Calculated properties

When cubic ordered Si₀.₅Sn₀.₅ (110) (space group I2₁3) (hydrogen-terminated film, 10.1 Å thick) is calculated with PET-MAD-S 1.6 (machine-learned potential), the surface formation energy with respect to the bulk and H₂ molecules is 0.442 J/m2. When tetragonal AlFe₂Zn (space group P4/mmm) is calculated with HSE12s, the density of states within about 0.4 eV of the Fermi energy is 0.268 states/eV per atom, the spin polarization near the Fermi level is -33.45 % and the largest atomic spin magnetic moment is 3.165 Bohr magnetons. We ran r2SCAN+SOC on monoclinic Al₃PtRu₄Ti₂ (space group Cm) and found that its density of states within about 0.4 eV of the Fermi energy is 0.344 states/eV per atom. When orthorhombic Hf₅Ir₆Mg (001) (space group Immm) (19.6 Å slab) is calculated with DFT-r2SCAN, the surface energy per unit area is 2.11 J/m2. When a (111)-oriented surface of cubic cesium hexabromotungstate(IV) (Cs₂WBr₆) (space group Fm3̄m) (12.2 Å slab) is calculated with LDA+SOC, the electron work function is 4.35 eV. We ran DFT-r2SCAN on P substituting for As (3-fold site) in Tb2NiAs2 (space group P63/mmc) (1 in 12) and found that its ΔE_sub is -0.39 eV. We ran r2SCAN+rVV10 on orthorhombic yttrium nickelate perovskite and found that its net magnetic moment μ is 0.20 μB per atom. We ran LAK on a neutral Ga interstitial in chalcopyrite CuGaSe2 (space group I-42d) (32-atom cell, from the pure elements) (remark: doubtful: it includes the strain energy of another functional's geometry) and found that its formation enthalpy is 4.02 eV. When monoclinic Cu₂S₄Tl₂Zr (010) (space group C2/m) (3.7 Å slab) is calculated with DFT (LDA), the ionization energy is 5.42 eV. We ran DFT-r2SCAN on monoclinic ordered In₀.₂₅Al₀.₇₅As₀.₂₅Sb₀.₇₅ (010) (space group Cm) (4.3 Å slab) and found that its computed energy band gap is 1.79 eV. We ran DFT (LDA) on monoclinic NbS₅TeW₂ (space group Cm) and found that its density of states within about 0.2 eV of the Fermi energy is 0.364 states/eV per atom. We ran DFT-PBEsol on In incorporated on the Si sublattice in stannite Cu₂HgSiTe₄ (space group I4̄2m) (substituted fraction x = 1/5) (remark: doubtful) and found that its ΔE_sub is -0.51 eV. We ran DFT (LDA) on Fe substituting for Ru in RuH (space group Fm-3m) (1 in 16) (remark: doubtful: it includes the strain energy of another functional's geometry) and found that its ΔE_sub is -0.07 eV. We ran DFT-PBEsol on a neutral Ni vacancy in Ni6In2N (space group Fm-3m) (36-atom cell) (remark: doubtful: the average over energy may be far from the value at the Fermi level itself, and can even change the other way) and found that its density of states within about 0.4 eV of the Fermi energy is 0.619 states/eV per atom. We ran r2SCAN+D3(BJ) on an isolated sheet of tetragonal Se₂Ti₃ (space group I4/mmm) (layer count 2) and found that its density of states within about 0.2 eV of the Fermi energy is 0.418 states/eV per atom. When Fe incorporated on the Ni sublattice in trigonal Co₂Ge₂NiPd (space group P3m1) (substituted fraction x = 1/6) is calculated with MACE-MPA-0 (machine-learned potential), the ΔE_sub is 0.38 eV.